SnTe2 (space group P6_3/mmc, #194), cell parameters taken from TiTe2
functional: r2SCAN+rVV10
density of states within about 0.2 eV of the Fermi energy: 0.691 states/eV per atom

MnRh2 (space group C2/m, #12)
functional: hybrid DFT (HSE06)
remark: not the ground state
density of states within about 0.2 eV of the Fermi energy: 0.618 states/eV per atom
spin polarization ratio near the Fermi energy: 17.10 %
max. atomic spin moment m_s: 4.285 μB

MoPd4 (space group I4/m, #87), (001) plane strained biaxially by +3%
functional: DFT-PBEsol
density of states within about 0.2 eV of the Fermi energy: 0.787 states/eV per atom
strain energy per atom: 18.63 meV/atom
⟨σ_∥⟩ (tension positive): 6.380 GPa

TiNbRu3Ga (space group Amm2), +3% uniaxial strain along [001]
functional: rev-vdW-DF2
density of states within about 0.2 eV of the Fermi energy: 0.210 states/eV per atom

CGe3Si2 (space group P3m1, #156), (11-20) plane strained biaxially by +2.4%
functional: DFT-PBEsol
density of states within about 0.2 eV of the Fermi energy: 0.103 states/eV per atom
strain energy per atom: 12.84 meV/atom
⟨σ_∥⟩ (tension positive): 4.549 GPa

AgSr2 (space group Pnnm, #58)
functional: LDA (VWN)
density of states within about 0.2 eV of the Fermi energy: 0.670 states/eV per atom

AgZnZr2 (space group Pmm2, #25)
functional: DFT (LDA)
density of states within about 0.2 eV of the Fermi energy: 0.802 states/eV per atom
mean Fermi speed: 3.457 10⁵ m/s

Pt5Rh (space group Cmmm, #65), (010) plane strained biaxially by -1.5%
functional: DFT-PBEsol
density of states within about 0.2 eV of the Fermi energy: 1.787 states/eV per atom
strain energy per atom: 7.314 meV/atom
⟨σ_∥⟩ (tension positive): -5.501 GPa

As3Y2Zr (space group I4/mmm, #139)
functional: HISS
density of states within about 0.2 eV of the Fermi energy: 0.237 states/eV per atom
Voigt–Reuss–Hill shear modulus: 68.36 GPa
Young's modulus (Voigt–Reuss–Hill average): 166.8 GPa
second-order elastic constant C11: 183.4 GPa
second-order elastic constant C12: 84.73 GPa
second-order elastic constant C13: 28.77 GPa

Li2Ni3Ti (space group P4/mmm, #123), cell parameters taken from TiNi3Zn2
functional: DFT (LDA)
density of states within about 0.2 eV of the Fermi energy: 0.737 states/eV per atom

MnHfH6 (space group R-3m)
functional: HISS
density of states within about 0.2 eV of the Fermi energy: 0.017 states/eV per atom
max. atomic spin moment m_s: 0.881 μB

CGe2PbSi2 (space group P3m1, #156)
functional: mBEEF
density of states within about 0.2 eV of the Fermi energy: 0.039 states/eV per atom